{"compound": "the reactant complex of the gas-phase reaction HfCpCl3 + SiH3OH → Hf(OSiH3)CpCl2 + HCl", "system": "singlet; second reactant: a molecular model of a lone silanol, in its smallest model; surface modeled: silica", "method": "PBE0-D3(BJ)//ωB97X-D3(BJ)", "remark": "not checked against measurements", "enthalpy at 298 K relative to the separated reactants [kJ/mol]": -42.1}
{"compound": "SiO2 (amorphous, 4.1 surface OH per nm²)", "system": "C atom (in a molecule with no bond to the surface; bonded to 2 H and 2 C; one of 2 alike) of intact adsorbed BuNH2, coverage = 0.69/nm2", "method": "r2SCAN ΔSCF on r2SCAN+rVV10 geometries", "remark": "its lab check passed, but had no case like this; one small patch, and a learned potential made the glass; the surface is metastable, as it has a lower form", "core-level C 1s binding energy (from the vacuum level of the adsorbate-free surface, calibrated to one measured line) [eV]": 289.87}
{"compound": "a-Si3N4 with an areal density of 4.3 per nm² for NH2 and 4.3 per nm² for NH", "system": "reaction N-H* + WCl5 → N-WCl4* + HCl at a full inhibitor layer of acetic acid (bound by AcOH + NH2* → C2H3O2* + NH3; 4.3 per nm²), in-plane cell area 1.16 nm², pressure of the gas 10 Pa", "method": "transition-state theory on optB88-vdW//r2SCAN+rVV10", "remark": "not checked against measurements; its edge-sharing tetrahedra may be unusually reactive; one patch of a glass that a learned potential made; the slab has a lower form; with estimated vibrations", "log10 of the net rate per site in s⁻¹, ignoring competing reactions (250 °C)": -8.4, "log10 of the net rate per site in s⁻¹, ignoring competing reactions (400 °C)": -7.0, "log10 of the net rate per site in s⁻¹, ignoring competing reactions (550 °C)": -6.1}
{"compound": "CsCl-type NiAl(110) / one sheet of 2H-MoS2 / CsCl-type NiAl(110) junction", "system": "bottom-up order, 9:12:9 commensurate surface cells, strain magnitude ≤ 1.7%, twist of 14° then 14° between successive close-packed rows, sheet zigzag rows taken as its close-packed rows", "method": "r2SCAN+rVV10", "remark": "an idealized interface", "interlayer spacing (between the lower NiAl and the 2H-MoS2) [Å]": 2.35, "shortest Al-S distance (between the lower NiAl and the 2H-MoS2) [Å]": 2.45, "shortest Ni-S distance (between the lower NiAl and the 2H-MoS2) [Å]": 2.22}
{"compound": "RuAl(110)/Pca2_1-Hf0.5Zr0.5O2(001)/RuAl(110) heterostructure under short-circuit boundary conditions", "system": "film thickness 8 cation planes, chemically ordered alloy, CsCl-structured RuAl strained in-plane to match the film, atomically sharp interfaces, single-domain state, P measured from cubic fluorite", "method": "RPBE on r2SCAN+rVV10 geometries", "remark": "the same calculation in HSE06 missed its lab check", "electron barrier (interface that the polarization points away from) [eV]": 1.51, "electron barrier (interface that the polarization points toward) [eV]": 1.40, "hole barrier (interface that the polarization points away from) [eV]": 2.65, "hole barrier (interface that the polarization points toward) [eV]": 2.76}
{"compound": "polar orthorhombic ZrO2 (space group 29) with a cation-site Ti fraction of 6.25%", "system": "film orientation (001), 0% biaxial strain, Zr30Ti2O64 simulation cell, one quasi-random structure", "method": "DFT-LDA", "remark": "not checked against measurements", "mean static permittivity (at fixed strain)": 26.6, "static permittivity normal to the film (at fixed strain)": 27.6, "mean optical permittivity": 5.64, "static permittivity along the long axis a (at fixed strain)": 22.7, "static permittivity along b (at fixed strain)": 29.3, "static permittivity along the polar axis c (at fixed strain)": 27.6}
{"compound": "bare Ru(0001) slab", "system": "Ru atom (bonded to 10 C) of intact adsorbed Ru(EtCp)2, coverage = 0.99/nm2", "method": "PBEsol ΔSCF on r2SCAN+rVV10 geometries", "remark": "its lab check passed, but had no case like this; at best metastable, as a reacted form is lower; a charge-transfer final state, so the main line may lie higher; less sure for a transition metal in a compound", "core-level Ru 3d5/2 binding energy (from the Fermi level, calibrated to one measured line) [eV]": 280.25, "core-level Ru 3d5/2 binding-energy shift (relative to the substrate's own line) [eV]": 0.26}
{"compound": "gas-phase dissociative electron attachment e⁻ + SnH2(vinyl) → SnH(vinyl) + H⁻", "method": "ωB97M-V//ωB97X-D3(BJ)", "remark": "not checked against measurements", "thermochemical threshold energy at 0 K [eV]": 1.17}
{"compound": "glassy InGaZnO4", "system": "In atom (with a share of the trapped electrons; neighbours O at 2.15, 2.16, 2.27 and 2.43 Å; nearest metal Zn at 2.94 Å; 1.88 Å from the defect) at an O vacancy (charge 0; the missing O was bonded to 1 In and 2 Zn; nearest metals Zn at 1.9 Å, In at 1.9 Å, Zn at 2.3 Å, Ga at 2.8 Å and Ga at 3.0 Å)", "method": "HSE06 ΔSCF on r2SCAN geometries", "remark": "not checked against measurements; a learned potential made the glass", "core-level In 3d binding-energy shift (relative to its element's mean in the defect-free film) [eV]": -0.61}
{"compound": "host-network oxygen near the interface of a-In2O3 covered by a-HfO2", "system": "3.7 Å into the amorphous In2O3 from interface 1, total charge +1, reaction: O-H → H on another O, sought towards the channel's middle", "method": "HSE06 + transition-state theory with a kT/h prefactor", "remark": "one path at one site in one model; not checked against measurements", "log10 of the zero-point-corrected reverse rate per second (at 125 °C)": 7.4, "log10 of the zero-point-corrected reverse rate per second (at 400 °C)": 9.9}
{"compound": "V_Si near the interface of a pseudomorphic Si0.5Ge0.5 epilayer on Si(001)", "system": "0.7 Å into the Si from interface 1, at a site bonded to 1 Ge + 3 Si", "method": "TASK", "remark": "one site in one model; one charge is only metastable; a nearby site is lower; a lower state of another sort isn't counted; the same calculation in HSE06 missed its lab check", "transition level above valence band of Si0.5Ge0.5 (+1/0) [eV]": -0.44}
{"compound": "indium zinc oxide (amorphous, 1 In per 5 Zn)", "system": "O atom (bonded to 1 In and 3 Zn; 2.60 Å from the defect) at interstitial H (charge -1; as a hydroxyl; nearest metals Zn at 2.3 Å, Zn at 2.3 Å, In at 2.5 Å, Zn at 2.6 Å and Zn at 2.6 Å)", "method": "DFT (r2SCAN)", "remark": "not checked against measurements; a learned potential made the glass; it may ionize in a larger cell; metals trap two of the electrons, and in HSE06 such forms are almost never as stable as charge +1; includes a lasting rearrangement of the glass; without the cell's charged background, about 0.2 eV higher per unit of positive charge; with the core hole its sign may differ", "initial-state O 1s binding-energy shift (relative to its element's mean in the defect-free film) [eV]": 0.02, "initial-state O 1s binding-energy shift (relative to the same atom without the defect) [eV]": -0.09}
{"compound": "HfO2 (amorphous, bare surface)", "system": "MoCl5 adsorbed on a full inhibitor layer of butanethiol (bound by BuSH → C4H9S* + H*; 0.8 per nm²), lateral cell area: 1.19 nm²", "method": "optB88-vdW//r2SCAN+rVV10", "remark": "not checked against measurements; includes a rearrangement of the surface; one patch of a glass that a learned potential made", "molecular adsorption energy (negative if bound) [eV]": -2.55}
{"compound": "(Zn, Mo)-codoped w-AlN with Zn on 12.5% and Mo on 4.17% of cation sites", "system": "fully relaxed Al40Zn6Mo2N48 supercell, one special quasi-random structure", "method": "r2SCAN+rVV10", "effective coordination number of N": 3.9, "mean bond length of N [Å]": 1.898}
{"compound": "indium nitride", "space_group": "#186", "system": "Te substituting for N at the I2 intrinsic stacking fault on (0001), charge state +1", "method": "DFT (r2SCAN)", "remark": "not checked against measurements", "segregation energy (on the site nearest the fault plane, negative if bound, from the side of the polar fault on which the guest's energy is lower) [eV]": -0.089}
{"compound": "reaction Mo((CH3)3CN)2(N(CH3)2)2* → Mo((CH3)3CN)2(CH3NCH2)(N(CH3)2)* + H* on Mo(110) precovered with 9.1 O per nm²", "system": "simulation cell of 1.75 nm² in the surface plane", "method": "r2SCAN+rVV10//rev-vdW-DF2", "remark": "the same calculation in rev-vdW-DF2 missed its lab check on clean surfaces' barriers; the barrier may be too high, as the path starts above the reactants' lowest state; the layer rearranges into a higher form than its reference, and a lower one may exist", "energy of the transition state relative to the gas-phase reactant [eV]": -2.92, "energy of the transition state less that on the clean surface, both relative to the gas [eV]": 1.90}
{"compound": "α-aluminum oxide", "system": "H interstitial (H_i), charge -1, S6 symmetry, local vibrational mode: the 2nd highest of 2, a bend or wag of H across its bonds to Al and Al, 2-fold degenerate", "method": "RPBE at r2SCAN's lattice", "harmonic wavenumber [cm-1]": 1343}
{"compound": "amorphous 1:2:1 indium-gallium-zinc oxide", "system": "O atom (bonded to 2 In and 1 Ga; 3.56 Å from the defect) at an O vacancy holding two H (charge 0; as two H on metals; the missing O was bonded to 1 Ga and 3 Zn; nearest metals Zn at 1.7 Å, Zn at 1.9 Å, Zn at 1.9 Å, Ga at 2.4 Å and In at 3.5 Å)", "method": "DFT (r2SCAN)", "remark": "not checked against measurements; a learned potential made the glass; includes a lasting rearrangement of the glass; with the core hole its sign may differ", "initial-state O 1s binding-energy shift (relative to its element's mean in the defect-free film) [eV]": -0.18, "initial-state O 1s binding-energy shift (relative to the same atom without the defect) [eV]": 0.13}
{"compound": "substrate-free ZrO2 film with a thickness of 6 cation layers, cut parallel to the (001) plane of the polar Pca21 crystal", "system": "polar axis along c, 2 × (O → 2 F) per face per 27 Å² cell, face polarity as cut", "method": "r2SCAN+rVV10", "remark": "not checked against measurements; the film left that phase as it relaxed, and what it became depends on the search", "spacing between cation layers 1 and 2 (counted from the polarization's positive face) [Å]": 2.825, "spacing between cation layers 2 and 3 (counted from the polarization's positive face) [Å]": 2.345, "spacing between cation layers 3 and 4 (counted from the polarization's positive face) [Å]": 2.824, "spacing between cation layers 4 and 5 (counted from the polarization's positive face) [Å]": 2.345, "spacing between cation layers 5 and 6 (counted from the polarization's positive face) [Å]": 2.824}
{"compound": "one Ne atom on free-standing monolayer h-BN with a ten-atom hole (two fused rings) whose 8 rim atoms each carry one H", "system": "transition state for passage through the defect, whose two faces differ after relaxation, one taken as the upper", "method": "r2SCAN+rVV10", "deformation energy of the sheet [eV]": 0.03, "net spin moment [μB]": 0.00}
{"compound": "gaseous Mo(CO)5(PMe3)", "system": "name: pentacarbonyl(trimethylphosphine)molybdenum", "method": "PBE0-D3(BJ)//ωB97X-D3(BJ)", "remark": "not checked against measurements; more diffuse functions might bind the anion more; the ion is at best metastable; a dipole-bound anion wouldn't show in this basis", "adiabatic electron affinity [eV]": 0.25}
{"compound": "polar Pca2₁ phase of Hf0.5Zr0.5O2 with 6.25 cat.% Y and compensating vacancies on 1.56% of O sites", "system": "in-plane lattice fixed to the polar phase's (001) plane at -2% biaxial strain, most stable orientation of this phase, one Hf15Zr15Y2O63 special quasirandom structure", "method": "r2SCAN+rVV10", "volume per cation site [Å³]": 33.75, "mean in-plane stress (positive if tensile) [GPa]": -1.2}
{"compound": "tantalum nitride", "space_group": "#187", "system": "WC-type, [2-1-10] tension under a constant hydrostatic tensile stress of 2 GPa, other stress components relaxed, stress and strain relative to the hydrostatic state", "method": "DFT (r2SCAN)", "transverse strain (along [0001], at 15% tensile strain) [%]": -1.4, "transverse strain (along [0001], at 17.5% tensile strain) [%]": -1.6, "transverse strain (along [0001], at 20% tensile strain) [%]": -1.8, "transverse strain (along [0001], at 22.5% tensile strain) [%]": -2.0, "transverse strain (along [0001], at 25% tensile strain) [%]": -2.2, "transverse strain (along [0001], at 27.5% tensile strain) [%]": -2.4}
{"compound": "Ru at the Cu(111)/Ti(0001) coincidence interface", "system": "A = 0.66 nm² per solute, coincidence lattice of 4:3 surface meshes, azimuthal rotation 30°, Ti strained by -0.6% and -0.6%", "method": "DFT (r2SCAN)", "remark": "not checked against measurements; an idealized interface, with no sites tried inside the Ti", "segregation energy from a substitutional site in bulk Cu (negative if bound) (most stable site) [eV]": -1.17}
{"compound": "gold", "space_group": "#225", "system": "freestanding 0.62-nm-thick (100)-oriented thin film, 3 atomic layers thick, [011] transport direction, T = 300 K", "method": "PBEsol on rescaled r2SCAN geometries", "remark": "not checked against measurements", "ballistic conductance per width (Fermi level shifted by -0.2 eV) [G₀/nm]": 7.49, "ballistic conductance per width (Fermi level shifted by -0.1 eV) [G₀/nm]": 7.68, "ballistic conductance per width (Fermi level shifted by +0.1 eV) [G₀/nm]": 7.97, "ballistic conductance per width (Fermi level shifted by +0.2 eV) [G₀/nm]": 8.19}
{"compound": "organosilicate glass (SiCOH) with CH2 as a quarter of its bridges (modelled as Si32C16O48H32)", "system": "one CO2 molecule, at one cell's bottleneck, in a ring of 8 Si and 8 O atoms, centred 2.13 Å from the nearest atom of the undisturbed glass, closest contact O to H 2.10 Å", "method": "rev-vdW-DF2 on r2SCAN+rVV10 geometries", "remark": "not checked against measurements; the glass is a bond-switching model", "barrier to permeation (highest point of the easiest path through the glass, relative to the free gas) [eV]": 0.22, "barrier to diffusion (highest point of the easiest path through the glass, relative to the lowest site) [eV]": 0.59}
{"compound": "CHNH_ads → HCN_ads + H_ads on aluminum-terminated theta-phase CuAl2(001)", "method": "harmonic transition-state theory on rev-vdW-DF2", "remark": "this method missed its lab check on barriers; the surface itself rearranges", "log10 of the backward rate constant in s⁻¹ (300 °C, per site at unit coverages)": 4.1}
{"compound": "magnesium oxide", "system": "F hopping between interstitial positions, path: the lowest for long-range travel, charge -1", "method": "DFT (r2SCAN)", "remark": "not checked against measurements", "migration barrier [eV]": 0.83, "migration volume (positive if pressure raises the barrier) [Å³]": 2.2, "slope of the migration barrier with tensile biaxial strain in the (001) plane (minimum over orientations) [meV/%]": -290, "slope of the migration barrier with tensile biaxial strain in the (001) plane (maximum over orientations) [meV/%]": 97, "slope of the migration barrier with tensile strain under uniaxial stress along [110] (minimum over orientations) [meV/%]": -192, "slope of the migration barrier with tensile strain under uniaxial stress along [110] (maximum over orientations) [meV/%]": 46}
{"compound": "the gas-phase reaction CHCCHCO → CHCCH + CO", "method": "CCSD(T)//PBE0-D3(BJ)", "remark": "not checked against measurements", "reaction enthalpy at 298 K [kJ/mol]": 220.5}
{"compound": "gas-phase dissociation SiMe3(CH2Ph) → SiMe2(CH2Ph) + CH3", "method": "PBE0-D3(BJ)//ωB97X-D3(BJ)", "remark": "not checked against measurements", "bond dissociation energy at 0 K [eV]": 3.77}
{"compound": "gaseous GeH3(OH)⁺", "system": "doublet, cation of: hydroxygermane", "method": "ωB97X-D3(BJ)", "largest H-Ge-O angle [degrees]": 112}
{"compound": "hafnon (hafnium silicate)", "system": "O vacancy defect (Vac_O), charge state -1, total spin 1/2, point group approx. Cs", "method": "DD-PBE0 on HSE06 geometries", "remark": "this charge is never the stable one", "net spin on all the Hf atoms [electrons]": 0.63, "net spin on all the O atoms [electrons]": 0.26, "net spin on all the Si atoms [electrons]": 0.11}